Calculated properties

formula; system; functional; remark; result
gaseous NiF3⁺; quintet, cation of: nickel trifluoride; ωB97X-D3(BJ); a ground state's spin is unsure; "stockholder (Hirshfeld) charge on Ni 0.91 e; least positive Hirshfeld partial charge among the fluorine atoms -0.06 e; most positive stockholder (Hirshfeld) charge of any F atom 0.21 e; Hirshfeld spin population ρ_spin(Ni) 2.08; lowest Hirshfeld spin population among the fluorine atoms 0.44; maximum Hirshfeld net spin (α − β) at any one fluorine centre 1.03"
gaseous Ni(CO)2(py); name: dicarbonyl(pyridine)nickel; ωB97X-D3(BJ); -; "stockholder (Hirshfeld) charge on Ni -0.06 e; charge per CO ligand (Hirshfeld) -0.09 e; Hirshfeld charge on the pyridine ligand 0.24 e"
gaseous Ni(OH); name: hydroxonickel; ωB97X-D3(BJ); -; "stockholder (Hirshfeld) charge on Ni 0.28 e; Hirshfeld charge of the hydroxo ligand -0.28 e; Hirshfeld spin population ρ_spin(Ni) 0.91; Hirshfeld spin density on the hydroxide ligand 0.09"
gaseous Ni(MeCp)(OH); name: hydroxo(methylcyclopentadienyl)nickel; ωB97X-D3(BJ); -; "stockholder (Hirshfeld) charge on Ni 0.30 e; q_Hirshfeld(MeCp) -0.03 e; Hirshfeld charge of the hydroxo ligand -0.27 e; Hirshfeld spin population ρ_spin(Ni) 1.48; sum of Hirshfeld atomic spin populations over the methylcyclopentadienyl (MeCp) ligand 0.32; Hirshfeld spin density on the hydroxide ligand 0.20"
gaseous NiCl(OH)⁻; doublet, anion of: chloro(hydroxo)nickel; ωB97X-D3(BJ); -; "stockholder (Hirshfeld) charge on Ni -0.11 e; stockholder (Hirshfeld) charge on Cl -0.47 e; Hirshfeld charge of the hydroxo ligand -0.41 e; Hirshfeld spin population ρ_spin(Ni) 0.93; Hirshfeld spin population ρ_spin(Cl) 0.03; Hirshfeld spin density on the hydroxide ligand 0.05"
gaseous Ni(iPr-amd)⁺; triplet, cation of: (N,N'-diisopropylacetamidinato)nickel; ωB97X-D3(BJ); -; "stockholder (Hirshfeld) charge on Ni 0.49 e; Hirshfeld charge on the N,N'-diisopropylacetamidinato ligand 0.51 e; Hirshfeld spin population ρ_spin(Ni) 1.26; Hirshfeld spin population on the N,N'-diisopropylacetamidinato ligand 0.74"
gaseous NiO; name: nickel monoxide; ωB97X-D3(BJ); -; "stockholder (Hirshfeld) charge on Ni 0.34 e; stockholder (Hirshfeld) charge on O -0.34 e; Hirshfeld spin population ρ_spin(Ni) 1.14; Hirshfeld spin population ρ_spin(O) 0.86"
gaseous NiCp2; name: bis(cyclopentadienyl)nickel; ωB97X-D3(BJ); -; "stockholder (Hirshfeld) charge on Ni 0.23 e; charge on each cyclopentadienyl moiety by Hirshfeld partitioning -0.11 e; Hirshfeld spin population ρ_spin(Ni) 1.34; Hirshfeld spin population on each cyclopentadienyl ligand 0.33"